First-principles data

LAK on r2SCAN geometries predicts that an H atom (neighbours Zn at 1.71 Å (which has 4 O), In at 2.21 Å (5 O); nearest O at 2.57 and 2.63 Å) with the most spin in its sphere at interstitial H (charge 0; as H on metal; nearest metals Zn at 1.7 Å, In at 2.2 Å, Ga at 2.7 Å, Ga at 3.1 Å and Ga at 3.2 Å) in amorphous InGaZnO4 (remark: a learned potential made the glass; the structure isn't a minimum in HSE06; this form is never the stable one in HSE06) has an atomic s spin population ρ_s in the PAW sphere of 0.176 electrons.